Calculated properties

## ScBa₂SbO₆ (P4/mmm, tetragonal), P4/mmm order with 33% unlike pairs
AM05 results
remark: doubtful: it includes the strain energy of another functional's geometry
energy difference ΔE with respect to the Fm-3m ordered configuration: 87.10 meV atom⁻¹

## AlAg₂Li (P4/mmm, tetragonal), P4/mmm order with 67% unlike pairs
PET-MAD-S 1.6 (machine-learned potential) results
energy difference ΔE with respect to the Fm-3m ordered configuration: 20.78 meV atom⁻¹

## Pd2LiBi (Pm-3m)
DFT (LDA) results
remark: doubtful: it includes the strain energy of another functional's geometry
energy difference ΔE with respect to the Fm-3m ordered configuration: 106.5 meV atom⁻¹

## AuCs₂AsI₆ (P4/mmm, tetragonal), P4/mmm order with 33% unlike pairs
PET-MAD-S 1.6 (machine-learned potential) results
energy difference ΔE with respect to the Fm-3m ordered configuration: 7.891 meV atom⁻¹

## Li2CaSi (P4/mmm), P4/mmm order with 67% unlike pairs
MACE-MPA-0 (machine-learned potential) results
energy difference ΔE with respect to the Fm-3m ordered configuration: 229.8 meV atom⁻¹

## Pb₂MgTeO₆ (P4/mmm, tetragonal), P4/mmm order with 33% unlike pairs
DFT-PBEsol results
remark: doubtful: it includes the strain energy of another functional's geometry
energy difference ΔE with respect to the Fm-3m ordered configuration: 131.7 meV atom⁻¹

## ScNaK₂F₆ (P4/mmm, tetragonal), P4/mmm order with 67% unlike pairs
PET-OMAD-S (machine-learned potential) results
energy difference ΔE with respect to the Fm-3m ordered configuration: 58.34 meV atom⁻¹

## TiZrSr₂O₆ (P4/mmm, tetragonal), P4/mmm order with 33% unlike pairs
TPSS results
remark: doubtful: it includes the strain energy of another functional's geometry
energy difference ΔE with respect to the Fm-3m ordered configuration: 20.48 meV atom⁻¹

## BaSrZr2O6 (P4/mmm), P4/mmm order with 33% unlike pairs
DFT-PBEsol results
energy difference ΔE with respect to the Fm-3m ordered configuration: -3.371 meV atom⁻¹

## BiNaCs₂I₆ (P4/mmm, tetragonal), P4/mmm order with 33% unlike pairs
DFT-HSE06 results
remark: doubtful: it includes the strain energy of another functional's geometry
energy difference ΔE with respect to the Fm-3m ordered configuration: 128.2 meV atom⁻¹

## Ti₂SrBaO₆ (P4/mmm, tetragonal), P4/mmm order with 33% unlike pairs
rigid-ion Morse (force field) results
energy difference ΔE with respect to the Fm-3m ordered configuration: -5.665 meV atom⁻¹

## Ti₂CaBaO₆ (P4/mmm, tetragonal), P4/mmm order with 67% unlike pairs
PBEsol+U results
remark: doubtful: it includes the strain energy of another functional's geometry
energy difference ΔE with respect to the Fm-3m ordered configuration: -7.284 meV atom⁻¹